Calculated properties

Q: What does DFT (PBEsol) give for MnCrTe2 in Pmma, no. 51 (relaxed from Pmma)?
A: The magnetization M is 1.81 Bohr magnetons per atom.

Task: estimate the DFT-LDA result for Mn2Te3 in R-3c, no. 167.
Answer: magnetization M 0.00 Bohr magnetons per atom

Task: estimate the DFT (PBEsol) result for SnCr3O8 in C2/m, no. 12 (pressurized to 3 GPa).
Answer: magnetization M 0.50 Bohr magnetons per atom

Q: What does r2SCAN meta-GGA give for NiCoSi2 in Pmm2, no. 25?
A: The magnetization M is 0.12 Bohr magnetons per atom.